Simulation summary

Compound	System	Method	Remark	Result
monoclinic (P21/c) Hf0.5Zr0.5O2 with Sc on 9.38% of the cation sites and P on 9.38% of the cation sites	stress-free, one quasi-random Hf13Zr13Sc3P3O64 cell	r²SCAN+rVV10	not checked against measurements	tr(ε$_∞$)/3 4.46
amorphous In-Ga-Zn-O (In:Ga:Zn = 1:4:1)	O atom (bonded to 3 In and 1 Ga; 2.94 Å from the defect) at interstitial H (charge -1; as a hydroxyl; nearest metals Ga at 2.5 Å, Zn at 2.7 Å, In at 2.7 Å, Ga at 3.0 Å and In at 3.0 Å)	LAK on r²SCAN geometries	such values missed their lab check; a learned potential made the glass; it may ionize in a larger cell; metals trap two of the electrons, and in HSE06 such forms are almost never as stable as charge +1; includes a lasting rearrangement of the glass	electric quadrupole coupling constant C_Q of the O-17 nucleus -2.28 MHz
amorphous In-Ga-Zn-O (In:Ga:Zn = 2:1:1)	O atom (bonded to 1 In and 2 Ga; 3.79 Å from the defect) at interstitial H (charge +1; as a hydroxyl; nearest metals Ga at 2.4 Å, Ga at 2.6 Å, Ga at 2.8 Å, In at 3.1 Å and Zn at 3.1 Å)	r2SCAN meta-GGA	not checked against measurements; a learned potential made the glass; without the cell's charged background, about 0.2 eV higher per unit of positive charge; with the core hole its sign may differ	initial-state contribution to the O 1s binding energy shift from the average over O atoms in the defect-free film 0.49 eV; change in the atom's initial-state O 1s binding energy on introducing the defect 0.27 eV
wurtzite aluminum nitride	Y–Zr defect pair (Y$_{\mathrm{Al}}$–Zr$_{\mathrm{Al}}$), charge -1, spin 1, about Cs symmetry, nucleus: Zr with 5 N at 2.10 to 2.79 Å, part of the defect and with the most spin	HSE06 hybrid DFT	sensitive to the k-mesh	net spin within the atom's Voronoi cell 0.909 electrons; s-projected spin magnetization within the atom's PAW sphere 0.061 electrons; d-orbital spin population in the atom's PAW sphere 0.570 electrons; f-electron spin density integrated over the atomic PAW sphere 0.002 electrons